First-principles data

DFT-HSE06 run on Na2CoSe2 (Ibam) finished: theoretical band gap = 3.00 eV